Simulation summary

DFT-LDA gives monoclinic K$_3$Al$_2$GaSb$_3$H$_3$ (#8) (remark: doubtful: it includes the strain energy of another functional's geometry) an enthalpy of formation of -0.37 eV per atom. SevenNet-0 (machine-learned potential) predicts that tetragonal LaCoIrGe$_2$ (#119) has an enthalpy of formation of -0.72 eV per atom. r2SCAN meta-GGA predicts that tetragonal ordered NaIn$_{0.5}$Ga$_{0.5}$S$_2$ (#121) has an enthalpy of formation of -1.08 eV per atom. PET-MAD-S 1.6 (machine-learned potential) gives tetragonal In$_2$GaAsSb$_2$ (#115) an enthalpy of formation of -0.27 eV per atom.